Si3H8* → SiH3SiHSiH3* + H* on I-precovered, Si-terminated tetragonal MoSi2(112) (5.6 I/nm²), surface cell area 1.24 nm²
functional: harmonic transition-state theory on rev-vdW-DF2
remark: this method missed its lab check on clean surfaces' barriers; the surface itself rearranges; the barrier may be far too high, as the path may not begin at the reactant's lowest pose; the layer rearranges into a higher form than its reference, and a lower one may exist; the search may have missed a lower arrangement of the layer
log10 k_fwd (s⁻¹) at 200 °C: -0.4
log10 k_fwd (s⁻¹) at 300 °C: 1.8
log10 k_fwd (s⁻¹) at 400 °C: 3.3

monoclinic ZrO2, vacancy–Ca complex (V(O)–Ca(Zr)), charge +1, spin 1/2, on the O site with 3 Zr at a mean 2.09 Å, about C1 symmetry, nucleus: Ca with 6 O at 2.21 to 2.33 Å, part of the defect, 2.27 Å from the atom with the most spin
functional: HSE06
remark: this charge is never the stable one
⁴³Ca quadrupolar coupling constant C_Q: -5.88 MHz
η: 0.49
integrated spin magnetization in the atom's Voronoi volume: 0.000 electrons
site-projected net spin of s character (PAW sphere): -0.001 electrons
N_d↑ − N_d↓ in the atom's PAW sphere: -0.001 electrons

the reaction IrF6* → IrF5* + F* on Si-terminated IrSi(011) (axes b < a < c) precovered with 3.8 N(CH3)2 per nm², 1.57 nm² cell
functional: optB88-vdW//rev-vdW-DF2
remark: the same calculation in rev-vdW-DF2 missed its lab check on clean surfaces' barriers; the layer rearranges into a higher form than its reference, and a lower one may exist; the clean surface's value is doubtful
coverage-induced shift of the transition-state energy from its clean-surface value, both relative to the gas phase: -0.29 eV

W/o-Hf0.5Zr0.5O2/W stack in short circuit ((001)-oriented Pca2_1 film, (110)-oriented metal), 8 cation planes, ordered alloy, bcc W strained to fit, abrupt single-domain slab, polarization taken from cubic fluorite, bottom to top, H interstitial sitting between cation planes 6 and 7 from the bottom, one per 79 Å², neutral cell
functional: PBEsol on r²SCAN+rVV10 geometries
remark: not checked against measurements
formation energy of the inserted hydrogen atom relative to H2 at 0 K, uncorrected: 0.72 eV

the reaction MoCp2Cl2* + O* → MoCpCl2* + cyclo[CH(O)CHCHCHCH]* on Mo(110) precovered with 9.1 O per nm², 1.75 nm² cell
functional: r²SCAN+rVV10//rev-vdW-DF2
remark: the same calculation in rev-vdW-DF2 missed its lab check on clean surfaces' barriers; the barrier may be far too high, as the path may not begin at the reactant's lowest pose; only an estimate, as no saddle converged
activation energy E_a (reference: reactants adsorbed separately): 1.07 eV

α-AlF3(01-12) at its sixfold site, reaction Al(Me2amd)3* → Al vacancy + Al(Me2amd)3(g) (Me2amd = N,N'-dimethylacetamidinate) at a top Al atom (originally bonded to 6 F), 1.92 nm² cell
functional: RPBE//r²SCAN+rVV10
remark: not checked against measurements; a state may be metastable
desorption energy (E_des) of the etch product: 0.21 eV

Ru(CH3C(CH)C(CH2)CH3)* on Al/Ru-terminated RuAl(110)
functional: RPBE//rev-vdW-DF2
remark: the same calculation in rev-vdW-DF2 missed its lab check; some starts fell apart, so it may be short-lived
formation energy relative to Ru(s), CH4(g) and H2(g): 7.49 eV

polar orthorhombic (Pca21) Hf0.5Zr0.5O2 with Sr on 6.25% of the cation sites and compensating vacancies on 3.12% of the O sites, (111) film at +2% biaxial strain, one quasi-random Hf15Zr15Sr2O62 cell, uniform polarization reversal with oxygen crossing the cation planes, through Pbcm
functional: PBEsol
remark: not checked against measurements; a lower form of the start was found late in this method
ferroelectric switching barrier: 144.9 meV per formula unit
total energy change on polarization reversal with the dopant configuration frozen: 0.0 meV per formula unit
c-axis spontaneous polarization, half the polarization change on switching: 66.4 μC/cm²